Compound  Space group  Case  Functional  Remark  Work function [eV]
La5YSb6  #12  (010) surface plane, 13.6 Å film  r2SCAN+SOC  -  3.43
Mn2CrGeN  #140  (100) surface plane, 10.3 Å film  HSE06 hybrid DFT  doubtful  3.34